Relaxed structures from a DFT study of these cases:
- the etch step (*Ge)2GeF2 + Cl2(g) → (*Ge)GeClF2 + *GeCl (Cl2 breaking the Ge-Ge back bond; once the site has reacted with 1 F2) on Ge(111), with one F on each top Ge atom
- the etch step Cl2(g) → Cl (on its neighbour Ge) + Cl (on the site's own Ge), with the surface's Ge-Ge (the named bond) parted (the first reaction of Cl2 near the Ge-Ge back bond of (*Ge)2GeF2; once the site has reacted with 1 F2) on Ge(111), with one F on each top Ge atom

They can include metastable forms and reference structures, such as a clean host or a free molecule. Learned potentials proposed many of the starting structures, and made any amorphous part.

A slab (Cl2F11Ge54H9), relaxed in r2SCAN+rVV10 with the first 27 atoms held:
76
Lattice="11.9997 0 0 -5.9999 10.3921 0 0 0 25" pbc="T T F"
H 0 0 6
H 4 0 6
H 8 0 6
H -2 3.464 6
H 2 3.464 6
H 6 3.464 6
H -4 6.928 6
H 0 6.928 6
H 4 6.928 6
Ge 0 0 7.541
Ge 4 0 7.541
Ge 8 0 7.541
Ge -2 3.464 7.541
Ge 2 3.464 7.541
Ge 6 3.464 7.541
Ge -4 6.928 7.541
Ge 0 6.928 7.541
Ge 4 6.928 7.541
Ge 0 2.309 8.358
Ge 4 2.309 8.358
Ge 8 2.309 8.358
Ge -2 5.773 8.358
Ge 2 5.773 8.358
Ge 6 5.773 8.358
Ge -4 9.237 8.358
Ge 0 9.237 8.358
Ge 4 9.237 8.358
Ge 0.006 2.327 10.787
Ge 4.032 2.26 10.768
Ge 8.016 2.312 10.799
Ge 6.005 5.731 10.8
Ge -1.994 5.776 10.802
Ge 2.024 5.916 10.802
Ge -4.048 9.213 10.822
Ge 0.127 9.157 10.781
Ge 3.827 9.177 10.804
Ge 3.971 4.574 11.501
Ge 0.061 4.659 11.55
Ge -1.969 8.119 11.523
Ge 6.037 1.088 11.557
Ge 10.02 1.115 11.554
Ge 2.007 1.159 11.574
Ge 5.864 8.053 11.562
Ge 8.023 4.613 11.663
Ge 1.97 8.08 12.073
Ge 4.122 4.574 13.922
Ge 6.115 1.175 13.994
Ge 10.096 1.161 13.99
Ge 2.132 1.325 14.012
Ge 0.089 4.692 13.99
Ge -1.842 8.223 13.952
Ge 6.201 8.232 13.994
Ge 8.103 4.64 14.15
F 4.163 6.358 14.134
Ge 0.16 0.14 14.733
Ge -3.809 7.022 14.652
Ge 4.081 0.112 14.774
Ge -1.863 3.474 14.824
Ge 2.087 3.625 14.821
Ge 6.092 3.463 14.85
Ge -0.135 6.888 15.024
Ge 8.112 0.225 15.065
Ge 1.512 8.408 16.046
F -1.075 6.392 16.432
F 7.764 7.295 16.413
Ge 5.601 7.446 16.391
F 3.942 0.066 16.504
F 8.183 1.18 16.531
F 5.911 3.127 16.538
F -1.738 3.39 16.548
F 5.652 5.704 16.454
F -5.928 10.302 16.469
F 2.05 3.608 16.557
Cl 3.097 7.106 16.927
Cl 0.477 9.06 17.795
F 5.74 7.912 18.025

A slab (Cl2F11Ge54H9), relaxed in r2SCAN+rVV10 with the first 27 atoms held:
76
Lattice="11.9997 0 0 -5.9999 10.3921 0 0 0 27.5" pbc="T T F"
H 0 0 6
H 4 0 6
H 8 0 6
H -2 3.464 6
H 2 3.464 6
H 6 3.464 6
H -4 6.928 6
H 0 6.928 6
H 4 6.928 6
Ge 0 0 7.541
Ge 4 0 7.541
Ge 8 0 7.541
Ge -2 3.464 7.541
Ge 2 3.464 7.541
Ge 6 3.464 7.541
Ge -4 6.928 7.541
Ge 0 6.928 7.541
Ge 4 6.928 7.541
Ge 0 2.309 8.358
Ge 4 2.309 8.358
Ge 8 2.309 8.358
Ge -2 5.773 8.358
Ge 2 5.773 8.358
Ge 6 5.773 8.358
Ge -4 9.237 8.358
Ge 0 9.237 8.358
Ge 4 9.237 8.358
Ge 4.009 2.188 10.727
Ge -0.004 2.322 10.77
Ge 8.005 2.325 10.797
Ge -2.001 5.795 10.795
Ge 2.026 5.789 10.809
Ge 5.984 5.763 10.802
Ge -4.037 9.201 10.808
Ge 0.045 9.208 10.825
Ge 3.985 9.235 10.826
Ge 4.001 4.471 11.437
Ge 1.979 1.139 11.555
Ge 6.024 1.139 11.618
Ge 10.011 1.169 11.599
Ge 0.013 4.631 11.563
Ge 8.001 4.638 11.62
Ge -1.994 8.108 11.627
Ge 5.961 8.068 11.7
Ge 2.028 8.08 11.792
F 3.938 6.265 13.568
Ge 4.002 4.457 13.838
Ge 10.022 1.238 14.033
Ge 2.014 1.302 13.972
Ge -0.011 4.72 13.988
Ge 5.976 1.305 14.066
Ge 8.041 4.73 14.074
Ge -1.983 8.191 14.082
Ge 6.05 8.226 14.173
Ge 1.963 8.248 14.335
Ge 3.969 0.135 14.772
Ge 0.069 0.171 14.808
Ge -1.97 3.542 14.8
Ge 1.968 3.588 14.785
Ge 6.032 3.615 14.825
Ge 7.979 0.23 14.861
Ge -3.962 7.032 14.861
Ge -0.04 6.971 14.873
Ge 4.054 7.632 15.426
F 4.051 6.021 16.109
F 3.761 0.209 16.506
F 0.175 0.322 16.53
F 8.124 0.606 16.549
F -1.93 3.523 16.531
F 2.023 3.553 16.512
F -0.267 6.534 16.538
F 5.943 3.58 16.552
F -3.928 6.966 16.593
F 4.213 8.594 16.861
Cl -0.22 9.36 17.614
Cl 1.466 8.449 18.173

A slab (Cl2F11Ge54H9), relaxed in r2SCAN+rVV10 with the first 27 atoms held:
76
Lattice="11.9997 0 0 -5.9999 10.3921 0 0 0 27.5" pbc="T T F"
H 0 0 6
H 4 0 6
H 8 0 6
H -2 3.464 6
H 2 3.464 6
H 6 3.464 6
H -4 6.928 6
H 0 6.928 6
H 4 6.928 6
Ge 0 0 7.541
Ge 4 0 7.541
Ge 8 0 7.541
Ge -2 3.464 7.541
Ge 2 3.464 7.541
Ge 6 3.464 7.541
Ge -4 6.928 7.541
Ge 0 6.928 7.541
Ge 4 6.928 7.541
Ge 0 2.309 8.358
Ge 4 2.309 8.358
Ge 8 2.309 8.358
Ge -2 5.773 8.358
Ge 2 5.773 8.358
Ge 6 5.773 8.358
Ge -4 9.237 8.358
Ge 0 9.237 8.358
Ge 4 9.237 8.358
Ge 4.004 2.18 10.724
Ge -0.007 2.331 10.796
Ge 8.011 2.325 10.794
Ge -1.997 5.789 10.796
Ge 2.022 5.769 10.804
Ge 5.981 5.765 10.8
Ge -4.044 9.213 10.799
Ge 0.048 9.207 10.811
Ge 3.995 9.245 10.821
Ge 4.002 4.461 11.431
Ge 1.981 1.142 11.584
Ge 6.029 1.139 11.594
Ge 10.004 1.171 11.64
Ge 0.01 4.644 11.626
Ge 7.999 4.64 11.612
Ge -2.003 8.112 11.582
Ge 2.041 8.065 11.732
Ge 5.965 8.072 11.696
F 4.025 6.27 13.508
Ge 4.019 4.468 13.831
Ge 2.042 1.322 14.012
Ge 5.994 1.293 14.029
Ge -2.011 8.209 14.014
Ge 10.008 1.238 14.097
Ge -0.016 4.739 14.086
Ge 8.03 4.743 14.061
Ge 1.978 8.212 14.231
Ge 6.05 8.261 14.168
Ge 4.008 0.126 14.779
Ge 0.084 0.196 14.828
Ge 7.955 0.163 14.847
Ge -1.998 3.554 14.829
Ge 1.997 3.612 14.82
Ge 6.04 3.595 14.808
Ge -3.968 7.046 14.841
Ge -0.06 7.052 14.843
Ge 4.046 7.632 15.387
F 4.194 6.002 16.009
F 4.005 0.076 16.511
F 2.12 3.488 16.54
F 5.954 3.553 16.534
F 0.178 0.287 16.555
F 7.868 0.274 16.575
F -1.999 3.551 16.563
F -3.901 6.973 16.572
F -0.313 7.05 16.568
F 4.068 8.583 16.832
Cl 1.795 6.334 18.044
Cl 3.396 5.614 18.988

A slab (Cl2F11Ge54H9), relaxed in r2SCAN+rVV10 with the first 27 atoms held:
76
Lattice="11.9997 0 0 -5.9999 10.3921 0 0 0 25" pbc="T T F"
H 0 0 6
H 4 0 6
H 8 0 6
H -2 3.464 6
H 2 3.464 6
H 6 3.464 6
H -4 6.928 6
H 0 6.928 6
H 4 6.928 6
Ge 0 0 7.541
Ge 4 0 7.541
Ge 8 0 7.541
Ge -2 3.464 7.541
Ge 2 3.464 7.541
Ge 6 3.464 7.541
Ge -4 6.928 7.541
Ge 0 6.928 7.541
Ge 4 6.928 7.541
Ge 0 2.309 8.358
Ge 4 2.309 8.358
Ge 8 2.309 8.358
Ge -2 5.773 8.358
Ge 2 5.773 8.358
Ge 6 5.773 8.358
Ge -4 9.237 8.358
Ge 0 9.237 8.358
Ge 4 9.237 8.358
Ge 3.994 2.183 10.726
Ge -0.009 2.327 10.795
Ge 8.011 2.326 10.794
Ge -1.995 5.794 10.793
Ge 2.02 5.772 10.8
Ge 5.982 5.773 10.806
Ge -4.048 9.202 10.815
Ge 0.048 9.225 10.801
Ge 4.018 9.241 10.828
Ge 4.002 4.466 11.425
Ge 1.973 1.134 11.592
Ge 6.021 1.154 11.599
Ge 10.003 1.168 11.639
Ge 0.008 4.641 11.615
Ge 8 4.641 11.605
Ge -1.988 8.117 11.578
Ge 2.04 8.081 11.693
Ge 5.972 8.061 11.771
F 3.975 6.267 13.523
Ge 3.986 4.462 13.824
Ge 2.005 1.285 14.026
Ge 5.962 1.33 14.038
Ge -1.98 8.211 14.006
Ge 10 1.236 14.094
Ge -0.022 4.744 14.066
Ge 8.034 4.734 14.052
Ge 1.95 8.268 14.16
Ge 6.038 8.192 14.299
Ge 3.994 0.125 14.782
Ge 7.926 0.199 14.832
Ge -1.993 3.551 14.826
Ge 1.967 3.586 14.809
Ge 6.02 3.636 14.81
Ge -0.023 7.051 14.841
Ge 0.047 0.163 14.869
Ge -3.897 7.022 14.86
Ge 3.93 7.619 15.4
F 3.728 5.994 16.026
F 3.986 0.077 16.516
F 2.069 3.533 16.533
F 5.925 3.645 16.542
F -3.492 6.892 16.541
F 7.841 0.294 16.561
F 0.12 0.368 16.591
F -2.008 3.547 16.559
F -0.067 6.991 16.572
F 3.876 8.583 16.837
Cl 5.976 6.314 18.122
Cl 6.534 8.172 18.574

A slab (Cl2F11Ge54H9), relaxed in r2SCAN+rVV10 with the first 27 atoms held:
76
Lattice="11.9997 0 0 -5.9999 10.3921 0 0 0 25" pbc="T T F"
H 0 0 6
H 4 0 6
H 8 0 6
H -2 3.464 6
H 2 3.464 6
H 6 3.464 6
H -4 6.928 6
H 0 6.928 6
H 4 6.928 6
Ge 0 0 7.541
Ge 4 0 7.541
Ge 8 0 7.541
Ge -2 3.464 7.541
Ge 2 3.464 7.541
Ge 6 3.464 7.541
Ge -4 6.928 7.541
Ge 0 6.928 7.541
Ge 4 6.928 7.541
Ge 0 2.309 8.358
Ge 4 2.309 8.358
Ge 8 2.309 8.358
Ge -2 5.773 8.358
Ge 2 5.773 8.358
Ge 6 5.773 8.358
Ge -4 9.237 8.358
Ge 0 9.237 8.358
Ge 4 9.237 8.358
Ge -0.014 2.314 10.799
Ge 3.973 2.262 10.768
Ge 8.001 2.328 10.787
Ge 1.993 5.731 10.8
Ge -2.007 5.781 10.802
Ge 5.973 5.915 10.802
Ge -4.122 9.163 10.781
Ge 0.055 9.215 10.821
Ge 4.179 9.17 10.804
Ge 4.031 4.575 11.502
Ge 7.942 4.66 11.55
Ge -2.026 8.124 11.524
Ge 1.97 1.092 11.556
Ge 9.987 1.112 11.552
Ge 6.001 1.162 11.572
Ge 2.142 8.049 11.562
Ge -0.023 4.614 11.662
Ge 6.041 8.077 12.073
Ge 3.891 4.573 13.923
Ge 1.893 1.168 13.995
Ge 9.91 1.161 13.988
Ge 5.876 1.322 14.009
Ge 7.923 4.689 13.991
Ge -2.151 8.221 13.955
Ge 1.805 8.226 13.993
Ge -0.09 4.637 14.148
F 3.859 6.357 14.135
Ge 7.847 0.136 14.727
Ge -0.184 7.018 14.653
Ge 3.93 0.11 14.776
Ge 9.878 3.472 14.821
Ge 5.926 3.62 14.818
Ge 1.921 3.458 14.852
Ge -3.854 6.882 15.025
Ge -0.109 0.222 15.064
Ge 6.493 8.401 16.037
F -2.91 6.393 16.433
F 0.249 7.292 16.412
Ge 2.412 7.443 16.386
F 4.077 0.069 16.506
F -0.171 1.172 16.533
F 2.1 3.13 16.541
F 9.758 3.388 16.545
F 2.361 5.703 16.454
F 1.94 10.302 16.464
F 5.964 3.605 16.554
Cl 4.91 7.102 16.932
Cl -4.462 9.056 17.78
F 2.271 7.916 18.018

A slab (Cl2F11Ge54H9), relaxed in r2SCAN+rVV10 with the first 27 atoms held:
76
Lattice="11.9997 0 0 -5.9999 10.3921 0 0 0 25" pbc="T T F"
H 0 0 6
H 4 0 6
H 8 0 6
H -2 3.464 6
H 2 3.464 6
H 6 3.464 6
H -4 6.928 6
H 0 6.928 6
H 4 6.928 6
Ge 0 0 7.541
Ge 4 0 7.541
Ge 8 0 7.541
Ge -2 3.464 7.541
Ge 2 3.464 7.541
Ge 6 3.464 7.541
Ge -4 6.928 7.541
Ge 0 6.928 7.541
Ge 4 6.928 7.541
Ge 0 2.309 8.358
Ge 4 2.309 8.358
Ge 8 2.309 8.358
Ge -2 5.773 8.358
Ge 2 5.773 8.358
Ge 6 5.773 8.358
Ge -4 9.237 8.358
Ge 0 9.237 8.358
Ge 4 9.237 8.358
Ge 4.04 2.239 10.741
Ge -0.001 2.324 10.782
Ge 8.006 2.322 10.793
Ge 2.007 5.74 10.808
Ge -2.008 5.776 10.791
Ge 5.973 5.781 10.809
Ge -4.056 9.226 10.791
Ge 0.052 9.193 10.828
Ge 3.975 9.237 10.824
Ge 2.017 1.162 11.52
Ge 4.004 4.52 11.53
Ge -2.025 8.104 11.542
Ge 6.041 1.122 11.614
Ge 10.006 1.168 11.608
Ge -0.012 4.623 11.634
Ge 7.985 4.636 11.613
Ge 5.94 8.086 11.714
Ge 2.052 8.008 11.764
Ge 2.202 1.503 13.894
F 4.451 6.364 13.878
Ge -2.121 8.213 13.949
Ge 10.06 1.191 14.049
Ge 4.091 4.585 13.953
Ge 6.086 1.153 14.061
Ge -0.076 4.719 14.089
Ge 7.992 4.673 14.062
Ge 6.213 8.423 14.207
Ge 1.924 8.043 14.306
Ge 4.002 0.114 14.743
Ge 0.259 0.407 14.739
Ge 6.052 3.456 14.832
Ge 9.969 3.492 14.815
Ge -0.226 7.05 14.796
Ge 8.09 0.014 14.862
Ge 2.011 3.744 14.881
Ge -3.984 6.968 14.851
Cl 4.927 8.401 16.092
F 1.637 5.586 16.33
Ge 2.895 6.877 16.298
F 4.144 5.651 16.376
F 3.923 0.04 16.472
F 0.328 0.61 16.461
F 2.179 3.099 16.479
F 9.952 3.468 16.548
F -0.503 7.168 16.51
F 8.075 0.184 16.59
F 6.057 3.412 16.561
F -3.858 6.94 16.576
Cl 2.556 7.72 18.199

A slab (Cl2F11Ge54H9), relaxed in r2SCAN+rVV10 with the first 27 atoms held:
76
Lattice="11.9997 0 0 -5.9999 10.3921 0 0 0 25" pbc="T T F"
H 0 0 6
H 4 0 6
H 8 0 6
H -2 3.464 6
H 2 3.464 6
H 6 3.464 6
H -4 6.928 6
H 0 6.928 6
H 4 6.928 6
Ge 0 0 7.541
Ge 4 0 7.541
Ge 8 0 7.541
Ge -2 3.464 7.541
Ge 2 3.464 7.541
Ge 6 3.464 7.541
Ge -4 6.928 7.541
Ge 0 6.928 7.541
Ge 4 6.928 7.541
Ge 0 2.309 8.358
Ge 4 2.309 8.358
Ge 8 2.309 8.358
Ge -2 5.773 8.358
Ge 2 5.773 8.358
Ge 6 5.773 8.358
Ge -4 9.237 8.358
Ge 0 9.237 8.358
Ge 4 9.237 8.358
Ge 3.982 2.225 10.743
Ge -0.001 2.319 10.779
Ge 8.01 2.327 10.792
Ge 5.989 5.736 10.801
Ge -1.982 5.783 10.788
Ge 2.019 5.805 10.814
Ge -4.044 9.186 10.804
Ge 0.072 9.236 10.819
Ge 3.997 9.234 10.826
Ge 3.983 4.513 11.496
Ge -1.969 8.113 11.541
Ge 1.97 1.112 11.569
Ge 6.004 1.174 11.59
Ge 10.013 1.165 11.608
Ge 0.024 4.626 11.595
Ge 8.02 4.636 11.619
Ge 5.947 8.022 11.706
Ge 2.058 8.09 11.813
Ge 3.86 4.512 13.908
F 3.308 6.232 13.865
Ge -1.838 8.233 13.945
Ge 1.911 1.12 13.996
Ge 9.929 1.227 14.045
Ge 5.877 1.441 14.01
Ge -0.006 4.689 14.033
Ge 8.051 4.754 14.066
Ge 6.218 8.146 14.205
Ge 1.967 8.297 14.394
Ge 3.987 0.121 14.759
Ge 7.828 0.311 14.837
Ge 1.898 3.398 14.793
Ge -1.99 3.53 14.813
Ge 5.971 3.757 14.819
Ge -0.009 6.979 14.826
Ge -3.718 7.064 14.78
Ge 11.901 0.071 14.882
Cl 5.313 6.82 15.731
F 3.994 0.048 16.489
F 7.946 0.758 16.511
F 1.935 3.247 16.519
F -1.955 3.506 16.542
F 5.908 3.66 16.545
F -0.396 6.717 16.498
F -3.618 7.038 16.51
F 0.105 0.278 16.583
Ge 2.798 7.912 16.68
F 1.362 8.647 17.314
F 4.012 8.969 17.28
Cl 2.808 5.985 17.569
